First-principles data

crystal & symmetry & system & experiment & method & remark & result \\
\hline
MnNi$_{3}$Al$_{4}$ & R$\bar{3}$m & neutral Mn monovacancy & - & r2SCAN meta-GGA & - & change in total supercell magnetisation on introducing a vacancy 3.84 μB \\
ScB$_{3}$C$_{3}$ & P$\bar{6}$2m & - & - & r²SCANh & - & calculated E$_{gap}$ 0.80 eV \\
Dy$_{6}$Ni$_{16}$Be$_{7}$ & Fm$\bar{3}$m & - & - & r2SCAN meta-GGA & 4f levels left out & calculated E$_{gap}$ 0.00 eV \\
Y$_{5}$Ru$_{3}$ & P4/mmm & - & - & r2SCAN meta-GGA & - & formation energy -0.32 eV per atom \\
Ni8Ge8Te7SeO48 & P312 & - & - & r²SCAN+U & - & calculated E$_{gap}$ 2.82 eV \\
ordered MgIn$_{0.2}$Al$_{1.8}$Te$_{4}$ & I$\bar{4}$ & - & - & the study of doping limits (r²SCAN+rVV10, against HSE06's band edges) & - & n-type Fermi-level pinning position below the conduction band edge 0.88 eV; p-type pinning energy relative to the VBM 0.93 eV; lower of the n-type and p-type doping limits 0.88 eV \\
half-Heusler ScPtSb & - & (110)-oriented surface, slab: large & - & the study of adsorption in HSE06 (starting from r²SCAN's structures) & - & CO adsorption energy (HSE06) -1.43 eV \\
Zr4W3Re5 & Amm2 & (010) surface & - & r2SCAN meta-GGA & - & surface energy per unit area 3.06 J/m² \\
Nb4VBi2 & I4/mmm & - & - & r2SCAN meta-GGA & - & formation energy 0.03 eV per atom \\
Au$_{3}$TaSe$_{4}$ & P$\bar{4}$3m & (110)-oriented surface & - & r²SCAN+rVV10 & - & surface energy per unit area 0.55 J/m² \\
As$_{4}$S$_{6}$ & Fd$\bar{3}$m & (110)-oriented surface & - & r²SCAN+rVV10 & - & surface energy per unit area 0.08 J/m² \\
Cu$_{2}$Ti$_{5}$O$_{11}$ & P1 & NM calculation & - & r²SCAN+U & - & calculated minimum direct band gap 1.36 eV \\
tetragonal TaO(PO$_{4}$) & - & - & - & HSE06 hybrid DFT & - & calculated E$_{gap}$ 5.55 eV \\
Bi$_{2}$O$_{2}$(SO$_{4}$) & C2/c & (10$\bar{1}$)-oriented surface & - & r2SCAN meta-GGA & - & ionisation energy 6.13 eV \\
tetragonal AgInS$_{2}$ & - & - & density = 5 g/cm³ (chalcopyrite, low-temperature form) & r²SCAN+rVV10 & - & D$_{calc}$ 4.91 g cm⁻³; E$_{coh}$ 3.53 eV per atom \\
Sr$_{3}$MgCdSb$_{2}$Te$_{2}$ & P3m1 & - & - & r²SCAN+rVV10 & - & calculated E$_{gap}$ 1.37 eV \\